[rev-vdW-DF2] CCHCHCCHC adsorbed on Rh(111) already carrying 4.0 CO adsorbates per square nanometre, 1.01 nm² cell: Bader net charge Q_ads = -0.62 e, work function shift upon adsorption = -0.77 eV, highest harmonic vibrational frequency of the adsorbate = 3068 1/cm
[r2SCAN+rVV10] hexafluoroacetylacetone (enol) adsorbed on bare α-quartz SiO2(0001), closed by siloxane bridges, coverage 0.70 per nm², intact: sum of the net atomic Bader charges over the adsorbate = -0.01 e, vacuum level shift ΔE_vac due to adsorption = 0.05 eV
[rev-vdW-DF2] cyclo[CH2CHCHCHCHCH]/C54-TiSi2(111), Si-terminated: Bader net charge Q_ads = -0.51 e, change in work function due to adsorption of one adsorbate per 1.36 nm² = -0.41 eV, highest harmonic vibrational frequency of the adsorbate = 3097 1/cm
[rev-vdW-DF2] CH2CH adsorbed on the (010) surface of NiSi with mixed Ni/Si termination (lattice parameters b < a < c): Bader net charge Q_ads = -1.41 e, change in work function due to adsorption of one adsorbate per 1.16 nm² = -0.28 eV, highest harmonic vibrational frequency of the adsorbate = 3040 1/cm
[r2SCAN+rVV10] ZrCp(NMe2)3 adsorbed on bare AlN(10-10), coverage 0.59 per nm², intact (remark: partly dissociated, with a bond stretched by over 18%; at best metastable, as a reacted form is lower in r2SCAN+rVV10): sum of the net atomic Bader charges over the adsorbate = -0.30 e, vacuum level shift ΔE_vac due to adsorption = -0.79 eV
[r2SCAN+rVV10] N2O precursor or reactant on an unpassivated α-Al2O3(0001) surface, coverage 0.73 per nm², intact: sum of the net atomic Bader charges over the adsorbate = -0.01 e, vacuum level shift ΔE_vac due to adsorption = -0.36 eV
[rev-vdW-DF2] CH3N(CH2)CH2C(CH3)(O)O_ads on copper (111): Bader net charge Q_ads = -0.92 e, change in work function due to adsorption of one adsorbate per 0.9 nm² = -1.25 eV, highest harmonic vibrational frequency of the adsorbate = 3105 1/cm
[r2SCAN+rVV10] SiCl4 on θ = 0.25 ML O (fcc hollows, 2×2) on Pt(111), coverage 0.94 per nm², intact (remark: partly dissociated, with a bond stretched by over 18%; at best metastable, as a reacted form is lower in r2SCAN+rVV10; a bond of the surface opens): sum of the net atomic Bader charges over the adsorbate = 0.46 e, Δφ upon adsorption = 0.44 eV
[r2SCAN+rVV10] MoO2Cl2 on H-terminated Si(110), all top-layer Si dangling bonds capped by H, coverage 0.80 per nm², intact (remark: at best metastable, as a reacted form is lower in r2SCAN+rVV10): sum of the net atomic Bader charges over the adsorbate = -0.03 e, vacuum level shift ΔE_vac due to adsorption = 0.19 eV
[r2SCAN+rVV10] SnCl4 on an initially clean (100) surface of TiN, coverage 0.86 per nm², intact: sum of the net atomic Bader charges over the adsorbate = -1.49 e, Δφ upon adsorption = 1.12 eV
[rev-vdW-DF2] CCHCHCHC surface species on an Al3Ta(110) slab with aluminum termination: Bader net charge Q_ads = -3.23 e, change in work function due to adsorption of one adsorbate per 1.4 nm² = -0.13 eV, highest harmonic vibrational frequency of the adsorbate = 3073 1/cm
[rev-vdW-DF2] Mo((CH3)3CN)2(N(CH3)2)2 adsorbed on Si-terminated tetragonal MoSi2(112) precovered with 15.7 Si per nm², 1.65 nm² cell (remark: the surface itself rearranges; the layer rearranges into a lower form than its reference; the search may have missed a lower arrangement of the layer; the layer is metastable): Bader net charge Q_ads = -0.90 e, work function shift upon adsorption = -1.35 eV, highest harmonic vibrational frequency of the adsorbate = 3035 1/cm
[rev-vdW-DF2] B2_ads on iridium (211): Bader net charge Q_ads = 0.43 e, change in work function due to adsorption of one adsorbate per 1.09 nm² = 0.06 eV, highest harmonic vibrational frequency of the adsorbate = 1086 1/cm
[rev-vdW-DF2] CH3CC(ads) on nitrogen-terminated ε-TaN(10-11): Bader net charge Q_ads = -1.42 e, change in work function due to adsorption of one adsorbate per 1.12 nm² = -0.18 eV, highest harmonic vibrational frequency of the adsorbate = 3009 1/cm
[r2SCAN+rVV10] HfCp2Me2 adsorbed on amorphous HfO2 with 6.7 OH per nm², coverage 0.84 per nm², intact (remark: one small patch, and a learned potential made the glass): sum of the net atomic Bader charges over the adsorbate = 0.01 e, vacuum level shift ΔE_vac due to adsorption = 0.10 eV
[r2SCAN+rVV10] CO2 adsorbed on hydroxylated hexagonal La2O3(0001), with 10.0 OH per nm², coverage 0.83 per nm², intact (remark: one of several forms of this termination; the surface is metastable, as it has a lower form; a bond of the surface opens): sum of the net atomic Bader charges over the adsorbate = -0.31 e, vacuum level shift ΔE_vac due to adsorption = 0.97 eV
[r2SCAN+rVV10] HCl/monolayer WSe2, freestanding, coverage 0.66 per nm², intact: sum of the net atomic Bader charges over the adsorbate = -0.03 e, vacuum level shift ΔE_vac due to adsorption = 0.25 eV
[rev-vdW-DF2] F* on Ru(0001) with 3.9 pre-adsorbed CO* per nm², 1.02 nm² cell: Bader net charge Q_ads = -0.63 e, work function shift upon adsorption = 0.09 eV, highest harmonic vibrational frequency of the adsorbate = 355 1/cm
[r2SCAN+rVV10] O2-adsorbed slab of hydroxylated β-Ga2O3(010) with 5.8 terminal OH and 5.8 bridging OH per nm², coverage 0.73 per nm², intact: sum of the net atomic Bader charges over the adsorbate = -0.01 e, vacuum level shift ΔE_vac due to adsorption = -0.04 eV, modulus of the adsorbate's Hirshfeld-projected spin magnetic moment = 1.97 Bohr magnetons
[rev-vdW-DF2] surface-bound SiH3SiH2SiH2 on PtSi (011) in the b < a < c axis setting, Si-terminated: Bader net charge Q_ads = 0.14 e, change in work function due to adsorption of one adsorbate per 1.58 nm² = -0.15 eV, highest harmonic vibrational frequency of the adsorbate = 2151 1/cm
[rev-vdW-DF2] Mo(CO)₂(NO) adsorbate on Mo(111): Bader net charge Q_ads = -2.64 e, change in work function due to adsorption of one adsorbate per 1.2 nm² = 0.44 eV, highest harmonic vibrational frequency of the adsorbate = 1338 1/cm
[r2SCAN+rVV10] N2H4 on substrate-free graphene, coverage 0.77 per nm², intact: sum of the net atomic Bader charges over the adsorbate = 0.00 e, Δφ upon adsorption = 0.23 eV
[rev-vdW-DF2] Al(acac) adsorbed on Al/Ni-terminated NiAl(110), acac: acetylacetonate: Bader net charge Q_ads = 0.93 e, change in work function due to adsorption of one adsorbate per 0.94 nm² = -1.57 eV, highest harmonic vibrational frequency of the adsorbate = 3118 1/cm
[rev-vdW-DF2] CHC adsorbed on Si-terminated t-WSi2(112): Bader net charge Q_ads = -2.32 e, change in work function due to adsorption of one adsorbate per 1.24 nm² = -0.09 eV, highest harmonic vibrational frequency of the adsorbate = 3005 1/cm